Formula	Symmetry	Theory	Wire grid's extinction ratio at 248 nm [dB]	Wire grid's transmittance at 248 nm [%]
TmWB$_4$	#55	Meep, on r2SCAN with the gap of HSE06	40.0	42